compound  space group  case  functional  remark  result
clean (001) face of HfO2 in the monoclinic phase  -  Si atom (bonded to 2 N and 2 C) of intact adsorbed SiMe2(NMe2)2, at a coverage of 0.95/nm²  HSE06 ΔSCF on r²SCAN+rVV10 geometries  its lab check passed, but had no case like this; the surface is metastable, as it has a lower form; a bond of the surface opens  E_B(Si 2p3/2) (adsorbate-free surface E_vac = 0, calibrated to one experimental line) 106.83 eV
diffusion of the pair of substitutional Mn and a vacancy on Si sites along the coincidence interface of tetragonal MoSi2(110) with Ti-terminated TiN(111)  -  4:9 coincidence cell, rotation angle 0.1°, TiN strained by 0.9% and 0.6%  GGA-PBEsol  the same calculation in r2SCAN missed its lab check; an idealized interface  [-111] migration barrier 2.01 eV; in-plane migration barrier perpendicular to [-111] 2.01 eV; lowest-direction migration energy relative to bulk 1.30 eV; migration barrier in the easiest direction minus the bulk's, plus the segregation energy -0.24 eV
SiH3Cl* dissociation to SiH3* + Cl* on the Ru/Si termination of CsCl-type RuSi(110), Si-precovered at 14.4 nm⁻²  -  lateral cell area: 0.97 nm²  r²SCAN+rVV10//rev-vdW-DF2  the same calculation in rev-vdW-DF2 missed its lab check on clean surfaces' barriers  E_a from the adsorbed reactant 0.95 eV; E_TS − E(gas-phase reactant) 0.63 eV
a-Si:H with 10 at.% H (H12Si108 model)  -  reaction Si-H + CH3OH → Si-OCH3 + H2 of one molecule with one Si-H bond, one typical site, bond length 1.5 Å, first shell of attacked Si: H 1.50 Å, Si 2.33 Å, Si 2.35 Å, Si 2.48 Å, first shell of leaving H: 1 Si  PBE0-D3(BJ) on r²SCAN+rVV10 geometries  barely checked against measurements; a learned potential made the glass; other bonds change too; some cells of the glass have a lower form; probably about 0.2 eV too low, to judge by coupled cluster on molecules; the highest of 2 saddles  ΔE‡ (relative to the separated gas molecule and glass) 2.09 eV
pristine anatase TiO2(101)  -  O atom (bonded to H and C, and to Ti of the surface; donating an H bond to O) of intact adsorbed acetylacetone (enol), at a coverage of 0.86/nm²  HSE06 ΔSCF on r²SCAN+rVV10 geometries  -  E_B(O 1s) (adsorbate-free surface E_vac = 0, calibrated to one experimental line) 539.33 eV; ΔBE(O 1s) vs. the substrate peak 3.68 eV
substitutional C on the Si site with added F near the SiO2/4H-SiC{0001} interface  -  5.8 Å deep in 4H-SiC, interface 1, Si-face (0001) 4H-SiC/SiO2  HISS  one site in one model; a metastable level in HSE06; the same calculation in HSE06 missed its lab check  E_t − E_v (+1/0), 4H-SiC 2.14 eV; E_t − E_v (0/-1), 4H-SiC 1.99 eV
amorphous oxide with a metal composition of In:Ga:Zn = 1:4:1  -  O atom (bonded to 1 In, 1 Ga and 1 Zn at 1.81 to 2.01 Å), quenched sample no. 3, free of defects  r²SCAN with semicore states  such values missed their lab check; a learned potential made the glass  ¹⁷O quadrupole coupling constant (C_Q) 5.25 MHz
4H-SiC  #186  C self-interstitial adjacent to a substitutional Ti impurity at the Si site, 4H polytype, charge -2, on the Si site with 4 C at 1.88 to 1.89 Å and the C site with 4 Si at 1.88 to 1.90 Å, atom: Si with 5 C at 1.85 to 1.95 Å, 1.9 Å from the defect  PBEsol ΔSCF on r²SCAN geometries  such values missed their lab check; the frozen core may make Si's shifts 10 to 20% too large  Si 2p binding energy shift with respect to the corresponding site in the pristine bulk -1.19 eV; Si 2p XPS chemical shift vs. the mean of all silicon sites in the defect-free crystal -1.17 eV
rutile GeO2 (P42/mnm) doped with Sb on 4.17% of the Ge sites (1.5×10²¹ cm⁻³)  -  neutral dopants in a periodic supercell, undoped r2SCAN lattice parameters, without SOC  HSE06 on r²SCAN geometries  this method missed its lab check  computed bandgap shift of the undoped host with the same number of added electrons and a uniform compensating background -0.132 eV; absorption-edge upshift ΔE (undoped host + jellium, same electron concentration n) 1.462 eV; optical effective mass of the undoped host with the same number of electrons added in a jellium background 0.455 m_e; unscreened Drude plasma energy with the dopants replaced by jellium at the same free-electron density 2.13 eV
wurtzite AlN  P63mc  interstitial Mg, neutral, 1e20 defects/cm³, averaged over directions  HSE06 (partly with r²SCAN force constants) + T-matrix and Boltzmann transport  the same calculation in r2SCAN missed its lab check  suppression of the phonon thermal conductivity at 300 K 64 %; thermal resistivity increment ΔW (300 K) 5.2 m K/kW
a 6-atom Zn cluster on TiN(111), with a full layer of NH in the places of the next N  -  unreacted with the surface  RPBE  the same calculation in r2SCAN+rVV10 missed its lab check; an idealized termination  ΔE(upright or heaped − flat-lying) -0.22 eV
zinc blende Zn0.67Mg0.33O with uncompensated vacancies on 4.17% of the O sites  -  fully relaxed, single Zn32Mg16O46 SQS  r²SCAN+rVV10  not checked against measurements  ΔE relative to wurtzite 29.3 meV per formula unit